Simulation summary

Ni2Al3 (space group P-3m1)
functional: optB86b-vdW on r2SCAN geometries
formation enthalpy: -0.62 eV per atom
measured: formation enthalpy -283 kJ/mol (δ, 298 K)

GaAlSb2 (space group P-4m2), iron interstitial, atomically ordered alloy
functional: r2SCAN+rVV10
remark: a lower state may be missing
number of unpaired spins in charge state +1: 3
number of unpaired spins in charge state 0: 2
local magnetic moment on the Fe atom in charge state +1, within its PAW sphere: 2.83 Bohr magnetons
local magnetic moment on the Fe atom in charge state 0, within its PAW sphere: 2.35 Bohr magnetons

Ga2O3 (amorphous), Ga atom (bonded to 5 O; to 4 O without the defect; 3.72 Å from the defect) at interstitial H (charge -1; as H on metal; nearest metals Ga at 1.5 Å, Ga at 2.6 Å, Ga at 3.4 Å, Ga at 3.4 Å and Ga at 3.5 Å)
functional: HSE06 on r2SCAN geometries
remark: such values missed their lab check; a learned potential made the glass; usually not the lowest form at this charge
C_Q (e²qQ/h) of ⁷¹Ga: 20.1 MHz

H-terminated 4H-SiC(0001) (one H per top Si atom) after adsorption of 6.1 HCl per nm², reaction HCl(g) → HCl(surface, split or whole), surface unit cell of 0.98 nm²
functional: RPBE//r2SCAN+rVV10
remark: r2SCAN+rVV10 missed its lab check on metals; a rebuilt layer, which a real surface needn't reach; on the hexagonally stacked one of this polytype's two terraces
integral reaction energy at this coverage, averaged from zero coverage: -0.26 eV
mean differential reaction energy over the coverage step from 4.1 per nm² to this coverage: -0.34 eV

α-quartz SiO2(0001) slab with 9.7 F nm⁻² on the surface, etch step (*O)SiF3 + Cl(g) → *O• + SiClF3(g) (Cl• breaking the last Si-O back bond, from the Si side; once the site has reacted with 1 HF), surface unit cell of 1.44 nm²
functional: r2SCAN+rVV10
remark: this method missed its lab check on barriers; semilocal DFT tends to lower or remove radicals' barriers
barrier height measured from the adsorbed state: 1.32 eV
backward barrier from the adsorbed product state: 0.28 eV
overall activation barrier including product desorption (maximum energy increase from any state to a subsequent one): 1.54 eV

N2O* dissociation into N2* + O* on the Ru(0001) surface at an acac coverage of 2.5 nm⁻², 1.59 nm² cell, acac: acetylacetonate
functional: harmonic transition-state theory on RPBE//rev-vdW-DF2
log10 of the forward rate coefficient in s⁻¹ at 200 °C: 12.1
log10 of the forward rate coefficient in s⁻¹ at 300 °C: 12.3
log10 of the forward rate coefficient in s⁻¹ at 400 °C: 12.5
lg(k_rev/s⁻¹) at 300 °C, site-normalised, unit coverages: -13.8
log10 of the unblocked reaction probability per gas-surface encounter at 300 °C (no blocking by the layer): -3.3

bare hexagonal La2O3(0001), C atom (bonded to 3 H and C; one of 2 alike) of intact adsorbed iPrOH, coverage 0.83 per nm²
functional: HSE06 ΔSCF on r2SCAN+rVV10 geometries
remark: its lab check passed, but had no case like this; a little less sure, as it converged slowly
BE(C 1s) relative to E_vac of the surface prior to adsorption (single-line experimental calibration): 289.62 eV

GaP (space group F-43m), in shear on (111) along [-1-12], other stresses relaxed
functional: DFT-r2SCAN
remark: not checked against measurements
engineering shear strain γ_m corresponding to the stress maximum: 30.2 %

m-HfO2, defect pair of the hydrogen interstitial and a niobium dopant on a hafnium site, spin-polarized, total moment 0 μB at charge state +2 and 1 μB at charge state +1, not the lowest-energy structure but a metastable one at charge state +1
functional: HISS
remark: the pair isn't bound at some charges; the host also self-traps holes; such values missed their lab check
emission FWHM at 0 K for hole capture in charge state +1: 0.60 eV

the aqueous cleavage of the Zr-O bond of Zr(OH)3-OZr(OH)3 (a cluster model of ZrO2) by water, 3 further explicit waters, in pure water, hydrolysis
functional: PBE0-D3(BJ)/SMD//B3LYP-D4
remark: this method missed its lab check; the metal has fewer neighbors than in many solids, so may react far more easily than its film; the metal may hold too few waters; ωB97M-V's barriers on metals are below measured ones; forms with a further bridge, which can be much lower, were left out
Δ‡G at 25 °C (greatest increase from the reactants or any preceding local minimum): 45.8 kJ mol⁻¹
log₁₀(k_TST/s⁻¹) per bond (pure H₂O, 25 °C): 4.8

Si3N4 (space group P63/m), (11-21) cleavage, β-Si3N4-type structure, cleaved across a 0.52 Å interplanar gap, Si-terminated on both faces
functional: DFT-r2SCAN
remark: on a k-mesh that may miss the band edges
calculated band-gap energy at an unrelaxed cleavage opening of 1.05 Å: 1.04 eV
calculated band-gap energy at an unrelaxed cleavage opening of 1.4 Å: 0.14 eV
calculated band-gap energy at an unrelaxed cleavage opening of 1.9 Å: 0.43 eV
calculated band-gap energy at an unrelaxed cleavage opening of 2.6 Å: 0.13 eV
calculated band-gap energy at an unrelaxed cleavage opening of 3.6 Å: 0.23 eV

aqueous conversion of [Sn(C2H3O2)2(H2O)2] (distorted seesaw, singlet, ligand bound by 2 carboxyl O) to [Sn(C2H3O2)2(H2O)] (seesaw, singlet, ligand bound by 3 carboxyl O), balanced by liquid water; ligand, in any protonation state: acetate
functional: PBE0-D3(BJ)/SMD//B3LYP-D4 with no outer waters
remark: not checked against measurements
standard ΔG at 25 °C: -11.9 kJ mol⁻¹

alpha-Al2O3 (space group R-3c), defect pair of a zinc dopant on an aluminum site and a carbon dopant on an oxygen site, charge +2, C1 symmetry, local vibrational mode: the highest of 2
functional: RPBE at r2SCAN's lattice
remark: its lab check passed, but had no case like this
harmonic vibrational wavenumber: 1001 1/cm

amorphous indium gallium zinc oxide with an atomic ratio of In:Ga:Zn = 4:1:1, In atom (bonded to 6 O; 3.92 Å from the defect) at an O vacancy (charge 0; the missing O was bonded to 2 In, 1 Ga and 1 Zn; nearest metals Zn at 1.7 Å, Ga at 2.0 Å, In at 2.4 Å, In at 2.6 Å and Ga at 3.2 Å)
functional: DFT-r2SCAN
remark: not checked against measurements; a learned potential made the glass; with the core hole its sign may differ
initial-state chemical shift of the In 1s binding energy from its mean in the defect-free film: -0.45 eV
In 1s BE shift (initial state only, same atom, defective minus pristine): -0.30 eV

GaAl3P4 (space group P-43m), Ca on Al's site, an ordered alloy
functional: DFT-r2SCAN
calcium Bader net charge at a total defect charge of -1: 1.41 e

hydroxylated (111) surface of bixbyite Y2O3 with a bridging OH density of 3.1 nm⁻², band of the bend of OH bonded to three Y (the higher in wavenumber of 2 such; 2 modes per cell) at the reacting site before the step O-H* + MoO2Cl2 → O-MoO2Cl* + HCl, 1.9 nm² supercell
functional: DFT-PBEsol
remark: not checked against measurements
IR intensity per cell with the field normal to the surface: 4.5 km/mol